Computed values

* CoAl3 (Pm-3m), +3% uniaxial strain along [111]: PBEsol (remark: without LO-TO splitting) top optical phonon 425 cm-1